Calculated properties

CoNiB2 in Pmn21 by PET-OMat-S (machine-learned potential) → bulk modulus K 276 GPa
vanadium dioxide(R), +1.6% biaxial strain in the (001) plane by DFT-PBEsol → length of lattice vector a 4.612 Å, lattice constant c 2.776 Å [lab value: unstrained VO2 (rutile, P42/mnm): a = 4.555, c = 2.851 Å (metallic phase, above 340 K)]
Ag3Bi in Pm-3m, Cd substituting for Bi, 1 in 8 by TPSS (remark: doubtful: it includes the strain energy of another functional's geometry) → energy of substitution -0.47 eV
lead(II) sulfide in P63mc, (10-10) facet, 3.6 Å thick film by DFT (LDA) (remark: doubtful: it includes the strain energy of another functional's geometry) → surface formation energy 0.47 J m⁻²
RuNi in R-3m, (10-10) facet, 6.0 Å thick film by MACE-MPA-0 (machine-learned potential) → surface formation energy 2.42 J m⁻²
WTiO4 in I-4m2, (100) surface, 5.9 Å film by DFT (LDA) → average DOS within approximately ±0.2 eV of the Fermi level 0.397 states/eV per atom
TaRuN in P4/nmm, (100) facet, 6.0 Å thick film by DFT-r2SCAN → average DOS within approximately ±0.2 eV of the Fermi level 0.651 states/eV per atom
LiP5 in Pna21, (100) facet, 15.7 Å thick film by DFT-PBE → ionisation energy 4.55 eV
Si2CGe in Pmm2, neutral silicon vacancy (next to 2 C), relative to the pure elements, supercell of 32 atoms by DFT-r2SCAN (remark: doubtful: it includes the strain energy of another functional's geometry) → defect formation energy 1.72 eV
WHfS4 in Pmma by PBE+D3(BJ) → average DOS within approximately ±0.4 eV of the Fermi level 0.491 states/eV per atom
CsLiS in P63/mmc, (11-20) facet, 6.4 Å thick film by DFT-r2SCAN → ionisation energy 3.77 eV
ZrTa4C5 in R-3m, neutral zirconium on the tantalum site (site 2 of 2), relative to the pure elements, supercell of 40 atoms by r2SCAN+SOC (remark: doubtful: it includes the strain energy of another functional's geometry) → defect formation energy -0.60 eV
Bi6TeS5Se3, two-dimensional structure by PBEsol+D3(BJ) → enthalpy of formation -0.36 eV/atom
Al3B5N8 in Cm, germanium dopant on an aluminum site (site 1 of 3), 1/6 substitution by DFT-r2SCAN → total spin moment per cell 0.998 μ_B, max. atomic spin moment ms 0.186 μ_B
ZrTi4N5 in C2/m, (100) facet, 17.5 Å thick film by PET-MAD-S 1.6 (machine-learned potential) → surface formation energy 2.80 J m⁻²
Ni2TlS2 in I4/mmm, (101) surface, 7.1 Å film by DFT-PBEsol → work function 4.83 eV